Computed values

When the O-for-N substitution at a threefold N bonded to two Si and one Ga, close to the interface between Si3N4 and the polar faces of Al0.25Ga0.75N (a-Si3N4, 1.3 Å from interface 1 on metal-polar Al0.25Ga0.75N(0001)) is calculated with DFT-r2SCAN (remark: one site in one model; not checked against measurements), the passivation ΔE referenced to molecular O2 and N2, midgap Fermi level of Al0.25Ga0.75N, negative if exothermic is -3.13 eV.